DFT results

Q: What does WC give for HgAl4Sb4S in R3m?
A: The electron band mass is 0.09 m₀.

Task: estimate the HSE06+BSE result for CaO2 in No. 15.
Answer: exciton binding energy (lowest direct state) 2.390 eV, lowest dipole-allowed exciton energy 4.600 eV and BSE refractive index at 589 nm 1.817
When CaO2 (tetragonal, I4/mmm) is measured, the refractive index is 1.895 (at 589 nm).

Q: What does GGA-PBEsol give for ordered Mg0.2Zn0.8Se in No. 119 (biaxially strained by -1.5% in the (001) plane)?
A: The lowest zone-center optical phonon frequency (negative if imaginary) is 44.32 cm-1, the orientationally averaged electronic relative permittivity εr,∞ is 6.785, the isotropically averaged refractive index n(λ → ∞) is 2.605 and the birefringence (ne − no) is -0.011.

Q: What does HSE06 give for Hg3In3As2PSe3 in No. 8 (biaxially strained by +1.5% in the (010) plane)?
A: The calculated band gap is 0.21 eV.